Calculated properties

Calculations on chalcopyrite BeCN<sub>2</sub> with r2SCAN, for one domain at 0 K yield a magnitude of the longitudinal piezoelectric coefficient d<sub>33</sub> along c of 0.0 pC/N.
With r2SCAN, for one domain at 0 K, we obtain for Tb<sub>3</sub>CuGeO<sub>7</sub> in P6<sub>3</sub> a magnitude of the longitudinal piezoelectric coefficient d<sub>33</sub> along c of 79.6 pC/N.
With PBEsol, for one domain at 0 K, we obtain for lithium mercury bromide (Li<sub>2</sub>HgBr<sub>4</sub>) in Pmn2<sub>1</sub> a magnitude of the longitudinal piezoelectric coefficient d<sub>33</sub> along c of 21.0 pC/N.
With r2SCAN, for one domain at 0 K, we obtain for Li2GeO3 in Cmc21 a magnitude of the longitudinal piezoelectric coefficient d<sub>33</sub> along c of 11.0 pC/N.